Simulation summary

Calculations on an unsupported (100) nanosheet comprising 4 cationic layers of orthorhombic Pca21-ZrO<sub>2</sub> (polar axis along c, in-plane lattice parameters relaxed, areas refer to the as-cut cell, clean surfaces) with r2SCAN+rVV10 (remark: not checked against measurements) yield a lower principal in-plane strain from the bulk's lattice (positive if tensile) of -2.24 %, a higher principal in-plane strain from the bulk's lattice (positive if tensile) of 2.94 % and an energy gained by relaxing the in-plane lattice of 21.0 meV per cation. Calculations on a free-standing (0001) film of 4 cation layers cut from hexagonal (P-3m1) La2O3 (indexing cell: 3.9 × 3.9 × 6.1 Å, in-plane lattice: relaxed, reference area: as cut, surfaces: bare) with r2SCAN+rVV10 (remark: not checked against measurements) yield a lower principal in-plane strain from the bulk's lattice (positive if tensile) of -1.90 %, a higher principal in-plane strain from the bulk's lattice (positive if tensile) of -1.83 % and an energy gained by relaxing the in-plane lattice of 24.4 meV per cation. With r2SCAN+rVV10, we obtain for a free-standing (111) film of 5 cation layers cut from polar orthorhombic (Pca21) HfO2 (polar axis c, in-plane lattice relaxed, with areas as cut, with 1 × (OH⁻ added on the positive face and H⁺ added on the negative face) per 45 Å² cell) (remark: not checked against measurements) a lower principal in-plane strain from the bulk's lattice (positive if tensile) of -2.57 %, a higher principal in-plane strain from the bulk's lattice (positive if tensile) of -0.27 % and an energy gained by relaxing the in-plane lattice of 20.8 meV per cation. With r2SCAN+rVV10, we obtain for an unsupported (100) slab of rutile TiO<sub>2</sub> (space group P42/mnm) containing 6 cation layers (in-plane lattice: relaxed, reference area: as cut, surfaces: bare) (remark: not checked against measurements) a lower principal in-plane strain from the bulk's lattice (positive if tensile) of -0.75 %, a higher principal in-plane strain from the bulk's lattice (positive if tensile) of 2.27 % and an energy gained by relaxing the in-plane lattice of 6.3 meV per cation. Calculations on a free-standing (100) film of 6 cation layers cut from β (C2/m) Ga2O3 (indexed on a 12.2 × 3.0 × 5.8 Å cell, in-plane lattice relaxed, with areas as cut, bare) with r2SCAN+rVV10 (remark: not checked against measurements) yield a lower principal in-plane strain from the bulk's lattice (positive if tensile) of -1.22 %, a higher principal in-plane strain from the bulk's lattice (positive if tensile) of -0.65 % and an energy gained by relaxing the in-plane lattice of 5.9 meV per cation. With r2SCAN+rVV10, we obtain for an M-phase (P21/c) Hf<sub>0.5</sub>Zr<sub>0.5</sub>O<sub>2</sub> (001) film with 6 layers of metal ions and vacuum on both sides (alternating Hf/Zr planes, optimized in-plane lattice constants, areas from the as-cut cell, no adsorbates) (remark: not checked against measurements; the film left that phase as it relaxed, and what it became depends on the search) a lower principal in-plane strain from the bulk's lattice (positive if tensile) of -7.54 %, a higher principal in-plane strain from the bulk's lattice (positive if tensile) of 6.17 % and an energy gained by relaxing the in-plane lattice of 135.6 meV per cation.